DFT results

r²SCAN gives monoclinic ZrTi2N3 (C2/m) a net spin moment of 0.0 μB per atom.
r²SCAN gives LaBiHfO6 (P312) a net spin moment of 0.0 μB per atom.